Calculated properties

low-density amorphous InGaZnO4 (5.53 g/cm³), O atom (bonded to 2 Ga and 1 Zn; 3.34 Å from the defect) at an O vacancy holding two H (charge +2; as one H on metal and a hydroxyl; the missing O was bonded to 1 Ga and 2 Zn; nearest metals Ga at 2.1 Å, Zn at 2.2 Å, Zn at 2.5 Å, Zn at 3.3 Å and Ga at 3.9 Å)
functional: r2SCAN meta-GGA
remark: not checked against measurements; a learned potential made the glass; without the cell's charged background, about 0.2 eV higher per unit of positive charge; with the core hole its sign may differ
initial-state O 1s binding-energy shift (relative to its element's mean in the defect-free film): 0.15 eV
initial-state O 1s binding-energy shift (relative to the same atom without the defect): 0.36 eV